Simulation summary

## vanadium nitride (space group P-6m2, No. 187), iron diffusing by the vacancy mechanism, on V's site, paired with a vacancy of V
RPBE on r²SCAN geometries results
magnetic moment of Fe (at the transition state): 2.31 μB

## Mo(110) surface with a 1/2 ML (2×1) oxygen overlayer in threefold sites, Cl atom (bonded to Mo; one of 3 alike) of intact adsorbed MoOCl4, coverage 0.89 per nm²
PBEsol ΔSCF on r²SCAN+rVV10 geometries results
remark: not checked against measurements; partly dissociated, with a bond stretched by over 18%; at best metastable, as a reacted form is lower
core-level Cl 2p3/2 binding-energy shift (relative to Cl bonded to Mo in gaseous MoOCl4, after adding the adsorbate-free surface's work function): -2.85 eV

## HZO (space group Pc, No. 7), Si<sub>Hf</sub>-W<sub>Hf</sub> pair, polar orthorhombic phase, Hf and Zr in alternate (001) planes, charge +2, C1 symmetry, atom: the defect's Si, with 4 O as neighbours
r2SCAN meta-GGA results
on-site force constant (stiffest axis, with all other atoms held): 40.5 eV/Å²
on-site force constant (middle axis, with all other atoms held): 37.5 eV/Å²
on-site force constant (softest axis, with all other atoms held): 27.1 eV/Å²

## elementary step Al(Me-amd)(C<sub>2</sub>H<sub>5</sub>)<sub>2</sub>* → Al(C<sub>2</sub>H<sub>5</sub>)<sub>2</sub>* + Me-amd* on the Al-terminated Ni<sub>2</sub>Al<sub>3</sub>(10-11) surface, Me-amd: N,N'-dimethylacetamidinate
optB88-vdW//rev-vdW-DF2 results
remark: this method puts whole depositions too far uphill
reaction energy (each species adsorbed separately): -0.06 eV

## IGZO (space group P2/m, No. 10), Li<sub>Zn</sub>-Zn<sub>Ga</sub> pair, Ga and Zn ordered in rows, charge -1, spin 1/2, about C1 symmetry, nucleus: Zn with 5 O at 1.98 to 2.24 Å, part of the defect, 2.01 Å from the atom with the most spin
HSE06 hybrid DFT results
remark: the isotropic part lacks core polarization
principal ⁶⁷Zn hyperfine value (smallest in size): -14.5 MHz
principal ⁶⁷Zn hyperfine value (middle in size): -14.7 MHz
principal ⁶⁷Zn hyperfine value (largest in size): -16.5 MHz

## wurtzite gallium nitride (space group P6<sub>3</sub>mc, No. 186), W<sub>Ga</sub> center, charge +1, spin 1, about C3v symmetry, nucleus: W with 4 N at 1.98 to 2.03 Å, part of the defect and with the most spin
DD-PBE0 on HSE06 geometries results
net spin on the atom (in its Voronoi cell): 1.431 electrons

## non-crystalline In-Ga oxide of metal composition In:Ga = 1:5, O atom (bonded to 1 In and 2 Ga; 2.38 Å from the defect) at an O vacancy holding one H (charge -1; as H on metal; the missing O was bonded to 3 Ga; nearest metals Ga at 1.6 Å, Ga at 1.8 Å, Ga at 2.5 Å, Ga at 3.4 Å and Ga at 3.6 Å)
LAK on r²SCAN geometries results
remark: such values missed their lab check; a learned potential made the glass; metals trap two of the electrons, and in HSE06 such forms are almost never as stable as charge +1; the sign means little, as η is near 1
quadrupole coupling C_Q of ¹⁷O: 4.36 MHz

## the reactant complex of the gas-phase ligand exchange SiH(N(CH3)2)3 + Zn(C2H5)2 → SiH(CH2CH3)(N(CH3)2)2 + Zn(N(CH3)2)(C2H5), singlet
PW6B95-D3(BJ)//ωB97X-D3(BJ) results
remark: not checked against measurements
enthalpy at 298 K relative to the separated reactants: -42.3 kJ/mol

## Si dangling bond (backed by three Si) with Al in place of the Si near the interface of SiO2 on Si0.75Ge0.25(001) strained to Si, 0.8 Å into the Si0.75Ge0.25 from interface 2
r2SCAN meta-GGA results
remark: one site in one model; shallow levels aren't counted
stable charge across the gap of Si0.75Ge0.25: 0.00 e

## amorphous Si3N4 with 4.3 NH2 and 4.3 NH per nm², etch step (*N)SiF3 + HCl(g) → *NH + SiClF3(g) (HCl breaking the last Si-N back bond; once the site has reacted with 2 HF), at the Si that starts bonded to F at 1.57, F at 1.58, F at 1.59 and N at 1.68 Å, whose 1.68 Å bond breaks, 1.16 nm² cell
HSE06-D3(BJ)//r²SCAN+rVV10 results
remark: not checked against measurements; a better way to the gas may need less; its edge-sharing tetrahedra may be unusually reactive; one patch of a glass that a learned potential made; one site of one small amorphous model; the reference surface relaxed to a lower form; the surface is metastable, as it has a lower form
desorption energy of the gaseous product: 0.25 eV

## zinc-blende gallium arsenide, Pt<sub>Ga</sub> center, charge -2, spin 1/2, about Cs symmetry
HSE06 hybrid DFT results
net spin on all the As atoms: 0.41 electrons
net spin on all the Ga atoms: 0.16 electrons
net spin on all the Pt atoms: 0.43 electrons

## α-Al2O3 (space group R-3c), F on O's site next to Zn on Al's site, charge -1, spin 1/2, about C1 symmetry
PBEsol on HSE06 geometries results
remark: this charge is never the stable one
net spin on all the Al atoms: 0.27 electrons
net spin on all the F atoms: 0.14 electrons
net spin on all the O atoms: 0.39 electrons
net spin on all the Zn atoms: 0.20 electrons

## Ru on the Si site at the (112)[1-10] symmetric tilt grain boundary in C11b WSi<sub>2</sub>, one solute atom per 0.82 nm²
DFT (PBEsol) results
remark: not checked against measurements; the solute relaxes over 1 Å off that site
segregation energy from a substitutional site in bulk WSi2 (negative if bound) (most stable site): -2.21 eV

## Ti_4 cluster on 1L-WS<sub>2</sub>, lowest form found, unreacted with the surface
rev-vdW-DF2 results
remark: the same calculation in r2SCAN+rVV10 missed its lab check; the intact adatom is only metastable
binding energy per atom against isolated adatoms (positive if bound): 1.48 eV

## α-cristobalite SiO2(101) with 4.9 single silanols per nm², band of the scissor of CH2 bonded to C and N (mixed with the antisymmetric deformation of CH3 bonded to C; 5 modes per cell) at the reacting site after the step O-H* + Hf(NEt2)4 → O-Hf(NEt2)3* + HNEt2, 1.6 nm² cell
r²SCAN+rVV10 results
remark: the product may have lower forms
share of the named motion in the band: 66 %

## bare NiSi(010), in the setting Pnma, whose b is the shortest axis, surface Ni atom (bonded to 4 Si, and to N of the adsorbate; 0.2 Å above the adsorbate-free surface's top heavy atom; one of 2 alike) beside intact adsorbed Sn(NMe2)4, coverage 0.44 per nm²
r²SCAN+rVV10 results
remark: the thin slab distorts; the surface is metastable, as it has a lower form; at best metastable, as a reacted form is lower
shortest bond length Ni-Si: 2.25 Å
longest bond length Ni-Si: 2.33 Å
bond length Ni-N (to the adsorbate): 2.01 Å